Simulation summary

## tetragonal SrBe2P2 (space group #139), (101) surface, 10.5 Å thick layer
HSE06 hybrid DFT results
calculated minimum direct band gap: 1.595 eV